Calculated properties

* N impurity replacing O at the 180° DW on (010) in the polar o-phase (Pca2_1) of Hf₀.₅Zr₀.₅O₂, with the tetragonal pattern kept and the polar layers in register, cations ordered in planes that alternate along c, at -2% biaxial strain across the polar axis, charge -1, defect at (0.25, 0.75, 0.25) of the non-polar parent's cell, 3-fold O site, one defect per 53 Å² of wall: r²SCAN on r²SCAN+rVV10 geometries (remark: not checked against measurements; the periodic cell distorts the wall's potential step; a lower state, in which the wall leaves or distant rows reverse, isn't counted; uncorrected for its images' field, which can attract the wall) binding energy to the wall (positive if they attract) 0.443 eV
* amorphous InGaZnO₄ cooled from the melt at 3 K/ps, Zn atom (bonded to 4 O; 3.28 Å from the defect) at interstitial H (charge -1; as a hydroxyl; nearest metals Ga at 2.4 Å, In at 2.5 Å, In at 2.8 Å, In at 3.2 Å and Zn at 3.3 Å): DFT-r2SCAN (remark: not checked against measurements; a learned potential made the glass; it may ionize in a larger cell; metals trap two of the electrons, and in HSE06 such forms are almost never as stable as charge +1; includes a lasting rearrangement of the glass; without the cell's charged background, about 0.2 eV higher per unit of positive charge; with the core hole its sign may differ) initial-state Zn 1s binding-energy shift (relative to its element's mean in the defect-free film) 0.43 eV, initial-state Zn 1s binding-energy shift (relative to the same atom without the defect) 0.07 eV
* wurtzite AlN with Y on 16.7% of the cation sites, (0001) film at +3% biaxial strain, one quasi-random Al40Y8N48 cell: DFT (LDA) (remark: not checked against measurements) static permittivity perpendicular to c (at fixed strain) 10.01, static permittivity along c (at fixed strain) 12.93
* NH₂/H-terminated Si(100)-(2×1) (one of each per dimer, all NH₂ on the same side of the dimer row), surface N atom (bonded to 2 H and Si, and to Si of the adsorbate; donating an H bond to N; level with the adsorbate-free surface's top heavy atom) beside intact adsorbed SiH2Cl2, at a coverage of 0.85/nm²: PBEsol ΔSCF on r²SCAN+rVV10 geometries (remark: its lab check passed, but had no case like this; at best metastable, as a reacted form is lower) core-level N 1s binding energy (from the vacuum level of the adsorbate-free surface, calibrated to one measured line) 403.14 eV
* Al(CH₃)Br₂/γ-TiAl(110) (Al-terminated): RPBE//rev-vdW-DF2 (remark: the same calculation in rev-vdW-DF2 missed its lab check on binding energies; some starts fell apart, so it may be short-lived) harmonic free energy of adsorption at 10 Pa (200 °C) 0.35 eV, harmonic free energy of adsorption at 10 Pa (300 °C) 0.62 eV, harmonic free energy of adsorption at 10 Pa (400 °C) 0.89 eV
* SiCl₃CH₃* decomposition to SiCl₂CH₃* + Cl* on the Si termination of C49-TiSi₂(021) in the a < c < b cell setting: harmonic transition-state theory on optB88-vdW//rev-vdW-DF2 (remark: the same calculation in rev-vdW-DF2 missed its lab check on barriers) log10 of the forward rate constant in s⁻¹ (200 °C) 3.9, log10 of the forward rate constant in s⁻¹ (300 °C) 5.3, log10 of the forward rate constant in s⁻¹ (400 °C) 6.3, log10 of the backward rate constant in s⁻¹ (300 °C, per site at unit coverages) -3.0, log10 of the reaction probability per collision from the gas (300 °C) -6.8
* 4H-SiC, N atom occupying a C lattice site adjacent to an interstitial F atom (N_C–Fᵢ), 4H, C(k) site, q = +1, S = 1/2, approx. Cs symmetry: DFT-HSE06 (remark: this charge is never the stable one) net spin on all the C atoms 0.24 electrons, net spin on all the F atoms 0.08 electrons, net spin on all the N atoms 0.65 electrons, net spin on all the Si atoms 0.03 electrons
* amorphous mixed oxide of indium, gallium and zinc in the atomic proportions 3:2:1, O atom (bonded to 1 In, 1 Ga and 1 Zn at 1.86 to 2.13 Å), defect-free, melt-quenched sample 2: HSE06 on r²SCAN geometries (remark: such values missed their lab check; a learned potential made the glass) quadrupole coupling C_Q of ¹⁷O 3.52 MHz
* the aqueous cleavage of the Si-H bond of Si(OH)2F-H by water, 3 further explicit waters, in pure water, associative path: r²SCAN-D4/SMD//B3LYP-D4 (remark: this method missed its lab check) Gibbs energy of the reactant complex relative to the separated reactants (25 °C) 2.9 kJ/mol, Gibbs energy of the first transition state relative to the separated reactants (Si-O forms and 2 H transfers, 25 °C) 50.2 kJ/mol, Gibbs energy of the intermediate relative to the separated reactants (adduct, 25 °C) 48.0 kJ/mol, Gibbs energy of the second transition state relative to the separated reactants (Si-H breaks and H transfer, 25 °C) 61.2 kJ/mol, Gibbs energy of the product complex relative to the separated reactants (25 °C) -78.6 kJ/mol
* interstitial K in amorphous Zn₂SiO₄, in charge state +1, EF = (E_VBM + E_CBM)/2, averaged over the most favourable site per cell: HSE06 on r²SCAN geometries (remark: not checked against measurements; a learned potential made the glass) solution energy (against a free K atom) -3.25 eV
* Ti at the (101̄3)[12̄10] symmetric tilt grain boundary in hcp Ru, substitutional at Ru site, 2.25 solute atoms/nm²: r²SCAN + Landauer transport (remark: this method missed its lab check on pure metals' clean boundaries; may not be converged) specific resistance added to the clean boundary's 0.12 fΩ m², specific resistance 0.439 fΩ m², mean electron reflection probability 43.5 %, Landauer conductance per area 0.9921 ×10¹⁵ S/m²
* amorphous mixed oxide of indium, gallium and zinc in the atomic proportions 1:3:2, O atom (bonded to 1 In, 1 Ga and 1 Zn; 3.11 Å from the defect) at an O vacancy holding two H (charge 0; as two H on metals; the missing O was bonded to 2 In, 1 Ga and 1 Zn; nearest metals In at 1.6 Å, Ga at 1.8 Å, Zn at 2.7 Å, In at 3.3 Å and Ga at 3.8 Å): DFT-r2SCAN (remark: not checked against measurements; a learned potential made the glass; the structure isn't a minimum in HSE06; includes a lasting rearrangement of the glass; with the core hole its sign may differ) initial-state O 1s binding-energy shift (relative to its element's mean in the defect-free film) 0.05 eV, initial-state O 1s binding-energy shift (relative to the same atom without the defect) 0.10 eV
* second TS of Si-N bond scission by the HF₂⁻ ion in aqueous solution (Si(NH₂)₂F-NH₂ cluster model of silicon nitride), 3 further explicit waters, etchant at 1 mol/L, associative path; at this point: Si-N breaks: ωB97M-V/SMD//B3LYP-D4 Si-N Wiberg bond order (bond to the leaving group) 0.05, intrinsic atomic orbital charge on the central Si 1.95 e, intrinsic atomic orbital charge on the leaving N -0.87 e
* pair of neutral Cu and Ge atoms in vacuum, lowest electronic state identified: scalar-relativistic r²SCAN highest occupied orbital energy (1.2 Å apart) -5.35 eV, highest occupied orbital energy (1.3 Å apart) -5.14 eV, highest occupied orbital energy (1.4 Å apart) -4.98 eV, highest occupied orbital energy (1.5 Å apart) -4.77 eV, highest occupied orbital energy (1.6 Å apart) -4.65 eV, highest occupied orbital energy (1.8 Å apart) -4.50 eV
* V_S–V_S (adjacent, opposite faces) in free-standing 1T-ZrS₂ monolayer: dielectric-dependent range-separated hybrid r²SCAN (remark: a shallow level, mostly set by the cell's size; depends on the cell's size; such values missed their lab check) transition level above valence band (+2/+1) 1.85 eV, transition level below conduction band (+2/+1) 1.00 eV, transition level relative to the vacuum level (+2/+1) -5.65 eV
* Rh in Fm3̄m, (111) equi-biaxial tensile straining with free Poisson relaxation perpendicular to the plane: DFT-r2SCAN (remark: run without spin, though a magnetic state lies lower at the highest stress; past the first instability in r2SCAN) stiffness of the softest long-wavelength acoustic wave (at 10% biaxial strain) 23.8 GPa, stiffness of the softest long-wavelength acoustic wave (at 12% biaxial strain) 6.1 GPa